DFT-PBEsol predicts that L10 MnGa has an average volume per atom of 13 Å^3/atom.